First-principles data

Crystal & Symmetry & System & Method & Remark & Result \\
\hline
LiNbO2 & P63/mmc & Cd substituting for Li, 1 in 8 & HSE06 & - & calculated max. energy gap near E$_{F}$ 1.540 eV; calculated gap between the highest occupied and lowest unoccupied levels 0.000 eV \\
monoclinic Al$_{2}$Ga$_{5}$ScN$_{8}$ & No. 8 & neutral N vacancy (V$_{\mathrm{N}}$) (site 1 of 8), supercell size: 32 atoms & DD-r²SCANH & doubtful & calculated max. energy gap near E$_{F}$ 1.572 eV \\
monoclinic TlKS$_{3}$ & No. 9 & Se-on-S substitution (Se$_{\mathrm{S}}$) (next to 2 S), 1/24 substitution & DD-PBE0 & - & calculated max. energy gap near E$_{F}$ 2.050 eV; calculated gap between the highest occupied and lowest unoccupied levels 2.050 eV \\
RbKAlF5 & Pmmm & neutral K vacancy, 32-atom cell & r²SCAN & - & calculated max. energy gap near E$_{F}$ 7.444 eV; calculated gap between the highest occupied and lowest unoccupied levels 0.000 eV \\